Simulation summary

Sc4CSeS2 (P2/m) | GGA-PBEsol | formation energy -1.63 eV/atom
KLiO (Cmce) | mBEEF | computed band gap 3.30 eV
ZrNiSb (P6$_3$mc), fixed TiNiSb cell | GGA-PBEsol | resistivity times mean free path, ρλ (along c) 10.24 10⁻¹⁶ Ω m²
KRb3SeSO6 (P3m1) | r2SCAN meta-GGA | static dielectric constant 6.3
YPd$_3$P (I4mm) | r2SCAN meta-GGA | bulk modulus 144 GPa
LiNb3O8 (Cm), at 8 GPa | r2SCAN meta-GGA | lowest optical phonon at the zone centre (negative if imaginary) 77.26 cm⁻¹ | mean electronic relative permittivity 4.550 | long-wavelength refractive index (mean over directions) 2.133
Ca$_2$CdBi$_2$ (Cmc2$_1$) | HSE06 hybrid DFT | volume 31.5 Å³/atom
Te$_2$AsPI$_2$ (Pm) | SCAN+rVV10 | volume 30.9 Å³/atom
Mg$_2$TeSe (P$\bar{4}$m2) | PET-OMAD-S (machine-learned potential) | volume 29.6 Å³/atom
MgYPdAu (F$\bar{4}$3m) | r2SCAN meta-GGA | volume 19.7 Å³/atom
LiO (P4$_2$/mnm), uniaxial strain ε = -1.6% along [100] | GGA-PBEsol | energy relative to the unstrained cell -0.014 meV/atom | uniaxial stress, positive in tension 0.030 GPa
Sc3AlN4 (R-3m) | PBEsol on HSE06 bands+SOC | hole mobility at 300 K (in the basal plane) 305.5 cm²/(V s) | hole mobility at 300 K (along c) 671.1 cm²/(V s) | hole mobility at 300 K (in the strained plane, on average) 305.5 cm²/(V s) | hole mobility at 300 K (normal to the strained plane) 671.1 cm²/(V s)
LiLaCoCu (C2) | HSE06 hybrid DFT | density of states within about 0.4 eV of the Fermi level 0.350 states/eV per atom
Be$_2$Mg$_2$Se$_3$Te (R3m), uniaxial strain ε = +2% along [1$\bar{1}$00] | r2SCAN meta-GGA | static dielectric constant 8.8
ScIn$_2$GaN$_4$ (Pmm2) | r2SCAN meta-GGA | volume 11.6 Å³/atom
Ag$_6$N$_2$O$_6$SeS (R3) | HSE06 hybrid DFT | formation energy -0.21 eV/atom